First-principles data

L12 TaRh$_{3}$(111) surface | the study of adsorption in the RPA (on RPBE's orbitals and structures) | RPA energy of atop CO relative to its most stable non-atop site 0.16 eV
cubic B1 Ir6 Zr2(111) surface (Fm$\bar{3}$m), sites: 2 | the study of adsorption in the RPA (on RPBE's orbitals and structures) | RPA energy of atop CO relative to its most stable non-atop site -0.19 eV
monoclinic Ga1 Pr2 Pt6(001) surface (C2/m) | the study of adsorption in the RPA (on RPBE's orbitals and structures) | RPA energy of atop CO relative to its most stable non-atop site -0.21 eV
orthorhombic Dy2 Ni2 Tl1(010) surface (Cmmm) | the study of adsorption in the RPA (on RPBE's orbitals and structures) | RPA energy of atop CO relative to its most stable non-atop site 0.49 eV
tetragonal Be3 Ir1 Pd2(001) surface (P4/mmm) | the study of adsorption in the RPA (on RPBE's orbitals and structures) | RPA energy of atop CO relative to its most stable non-atop site -0.15 eV
hexagonal In1 Pt2 Sb1(11$\bar{2}$0) surface (P$\bar{6}$m2), sites: 2 | the study of adsorption in the RPA (on RPBE's orbitals and structures) | RPA energy of atop CO relative to its most stable non-atop site 0.30 eV
Ni2Zn3Si (Fd-3m), (111) surface | the study of adsorption in the RPA (on RPBE's orbitals and structures) | RPA energy of atop CO relative to its most stable non-atop site 0.01 eV
cubic Ag2 Cd1 Pm1(110) surface (Fm$\bar{3}$m) | the study of adsorption in the RPA (on RPBE's orbitals and structures) | RPA energy of atop CO relative to its most stable non-atop site 0.35 eV
trigonal Rh1 Ti1 Zn1(11$\bar{2}$0) surface (P$\bar{3}$m1) | the study of adsorption in the RPA (on RPBE's orbitals and structures) | RPA energy of atop CO relative to its most stable non-atop site 0.52 eV
ZrGe2 (Cmcm), (131) surface, sites: 2 | the study of adsorption in the RPA (on RPBE's orbitals and structures) | RPA energy of atop CO relative to its most stable non-atop site -0.20 eV
TaNb2Au (Cmmm), (001) surface | the study of adsorption in the RPA (on RPBE's orbitals and structures) | RPA energy of atop CO relative to its most stable non-atop site 0.71 eV
MgPt3 (Pm-3m), (111) surface | the study of adsorption in the RPA (on RPBE's orbitals and structures) | RPA energy of atop CO relative to its most stable non-atop site 0.14 eV | random-phase approximation (RPA) energy of atop-bound H minus that at its lowest-energy alternative site 0.20 eV
hcp Tc(0001) surface | the study of adsorption in the RPA (on RPBE's orbitals and structures) | RPA energy of atop CO relative to its most stable non-atop site -0.09 eV
orthorhombic Ga1 Si1 Sr2(001) surface (Amm2) | the study of adsorption in the RPA (on RPBE's orbitals and structures) | RPA energy of atop CO relative to its most stable non-atop site 0.47 eV
Nb4ZnGaC2 (P-6m2), (0001) surface | the study of adsorption in the RPA (on RPBE's orbitals and structures) | RPA energy of atop CO relative to its most stable non-atop site 0.74 eV
WNi3 (Pmmn), (001) surface, sites: 2 | the study of adsorption in the RPA (on RPBE's orbitals and structures) | RPA energy of atop CO relative to its most stable non-atop site -0.02 eV
ZrGa (I41/amd), (001) surface | the study of adsorption in the RPA (on RPBE's orbitals and structures) | RPA energy of atop CO relative to its most stable non-atop site 0.61 eV
tetragonal Au2 Pd5 Sb1(001) surface (I4/mmm) | the study of adsorption in the RPA (on RPBE's orbitals and structures) | RPA energy of atop CO relative to its most stable non-atop site 0.01 eV
Sr2RhZn (R3m), (0001) surface | the study of adsorption in the RPA (on RPBE's orbitals and structures) | RPA energy of atop CO relative to its most stable non-atop site 0.23 eV
tetragonal Pd1 Rh3(001) surface (P4/mmm) | the study of adsorption in the RPA (on RPBE's orbitals and structures) | RPA energy of atop CO relative to its most stable non-atop site 0.01 eV | random-phase approximation (RPA) energy of atop-bound H minus that at its lowest-energy alternative site 0.35 eV
ScHf2N3 (P-3m1), (0001) surface | the study of adsorption in the RPA (on RPBE's orbitals and structures) | RPA energy of atop CO relative to its most stable non-atop site 0.66 eV
orthorhombic Al2 Ni1 Sr1(111) surface (Cmcm) | the study of adsorption in the RPA (on RPBE's orbitals and structures) | RPA energy of atop CO relative to its most stable non-atop site 0.02 eV
CsCl-type ScRu(110) surface | the study of adsorption in the RPA (on RPBE's orbitals and structures) | RPA energy of atop CO relative to its most stable non-atop site 0.07 eV
tetragonal As1 Ti1 Zr1(001) surface (I4/mmm) | the study of adsorption in the RPA (on RPBE's orbitals and structures) | RPA energy of atop CO relative to its most stable non-atop site 0.27 eV
Cu3Au-type PdCu$_{3}$(111) surface | the study of adsorption in the RPA (on RPBE's orbitals and structures) | RPA energy of atop CO relative to its most stable non-atop site -0.27 eV | random-phase approximation (RPA) energy of atop-bound H minus that at its lowest-energy alternative site 0.55 eV
rhombohedral C1 N1 Zr2(10$\bar{1}$4) surface (R$\bar{3}$m) | the study of adsorption in the RPA (on RPBE's orbitals and structures) | RPA energy of atop CO relative to its most stable non-atop site 0.33 eV
B2 TiRu (Pm-3m), (110) surface | the study of adsorption in the RPA (on RPBE's orbitals and structures) | RPA energy of atop CO relative to its most stable non-atop site -0.37 eV
hexagonal C1 Si1 Ta2(0001) surface (P6$_{3}$/mmc) | the study of adsorption in the RPA (on RPBE's orbitals and structures) | RPA energy of atop CO relative to its most stable non-atop site 0.45 eV
hexagonal Mo1 Ru7(0001) surface (P$\bar{6}$m2) | the study of adsorption in the RPA (on RPBE's orbitals and structures) | RPA energy of atop CO relative to its most stable non-atop site -0.09 eV
Pd3Pb2As (Cmc21), (100) surface | the study of adsorption in the RPA (on RPBE's orbitals and structures) | RPA energy of atop CO relative to its most stable non-atop site -0.16 eV
cubic Ir7 Sc1(111) surface (Fm$\bar{3}$m) | the study of adsorption in the RPA (on RPBE's orbitals and structures) | RPA energy of atop CO relative to its most stable non-atop site -0.18 eV
Sc2ZrN3 (Immm), (101) surface | the study of adsorption in the RPA (on RPBE's orbitals and structures) | RPA energy of atop CO relative to its most stable non-atop site 0.12 eV